DFT results

Ti at a Σ = 7 (321)[-111] symmetric tilt boundary in BCC Mo, one segregated atom for every 0.93 nm² of boundary
functional: DFT-r2SCAN
remark: this method missed its lab check
ΔE_seg for the most stable segregation site, bulk Mo substitutional reference (negative = attractive): 0.01 eV